Simulation summary

Crystal; Symmetry; Method; Lowest optical phonon at the zone centre (negative if imaginary) [cm⁻¹]
hexagonal Bi2InPd6; No. 189; MACE-MPA-0 (machine-learned potential); 36.30
tetragonal AgHfGe2; No. 129; GGA-PBEsol; 75.01